Calculations on the mean spectrum of 32 random O atoms in amorphous InGaZnO$_{4}$ cooled from the melt at 270 K/ps (defect-free, 1 eV broadening, energy axis calibrated against the measured ZnO peak) with r2SCAN with half a core hole (remark: not checked against measurements; a learned potential made the glass) yield a peak cross-section of the O K-edge absorption (the only peak) of 0.93 Mb.